Simulation summary

dicobalt hexacarbonyl tert-butylacetylene adsorbed on Ru(0001), with a quarter layer of O in hcp hollows (2×2), adsorbed as the whole molecule, 0.57 per square nanometre | rev-vdW-DF2 (remark: partly dissociated, with a bond stretched by over 18%; at best metastable, as a reacted form is lower in r2SCAN+rVV10; a bond of the surface opens) | d_min(Co_ads-Ru_surf): 2.53 Å